Formula; Symmetry; Theory; Shear modulus of elasticity [GPa]; E [GPa]
VCuAg2O4; Cc; r2SCAN; 20; 55
AlMgLa3S7; P63; r2SCAN+rVV10; 33; 83
Ce2ThCmO8; P4/mmm; r2SCAN; 77; 202
PdPrSb; P63/mmc; r2SCAN; 35; 94
WAs2O7; C2; r2SCAN+U; 17; 41
YO (yttrium(II) oxide); R-3m; r2SCAN+rVV10; 53; 137
Ag2CuGaS4; I-42m; r2SCAN; 16; 46
Mg4Sr3ON4; P2/m; r2SCAN; 56; 138